O interstitial at the a-SiO2/a-InGaZnO4 interface, structural model 2, 1.1 Å into the amorphous SiO2 from interface 2, bonded to 1 In + 1 O at charge +1, bonded to 3 In at charge -2; HSE06 hybrid DFT (remark: one site in one model; the defect moves or rebonds away from this site; its depth differs with its charge; this method missed its lab check); trap energy ET − EV for the +1/0 transition, with respect to the a-InGaZnO4 valence band: 1.22 eV; E_CBM(a-InGaZnO4) − ε(+1/0): 1.40 eV; trap energy ET − EV for the +1/0 transition, with respect to the a-SiO2 valence band: 1.96 eV; E_CBM(a-SiO2) − ε(+1/0): 5.51 eV